HfTi2N3 (P2/m), S substituting for N (site 4 of 4), 1 in 12 by SevenNet-l3i5 (machine-learned potential) => substitution energy 2.1 eV
Cs2NaInF6 (Fm-3m), calcium-for-sodium substitution, 1 out of 4 by PBE => substitution energy -0.9 eV
NbMoSSe3 (P3m1), iron-for-molybdenum substitution (next to 6 Se), 1 out of 6 by r²SCAN+rVV10 => substitution energy 2.7 eV
HfMoN2 (P-6m2), O substituting for N, 1 in 18 by WC (remark: doubtful: it includes the strain energy of another functional's geometry) => substitution energy -0.7 eV
CuAl3 (P4/mmm), tin-for-aluminum substitution (next to 12 Al), 1 out of 24 by PBEsol+D3(BJ) (remark: doubtful: it includes the strain energy of another functional's geometry) => substitution energy 0.5 eV
Si4GeC3 (P-43m), N substituting for Ge, 1 in 4 by LDA (remark: doubtful: it includes the strain energy of another functional's geometry) => substitution energy -5.2 eV
HfTiIr2Si4 (Pm), Pt substituting for Ir (site 1 of 2), 1 in 8 by PET-OMat-S (machine-learned potential) => substitution energy -0.2 eV
YSc2N3 (Pmmm), magnesium-for-yttrium substitution, 1 out of 4 by PBE (remark: doubtful: it includes the strain energy of another functional's geometry) => substitution energy 2.8 eV